Simulation summary

We ran r2SCAN+rVV10 on Ba3Sr3As2P4 in P-62m and found that its mh (∥ ab) is 1.2 m0 and its m*h,∥c is 0.54 m0.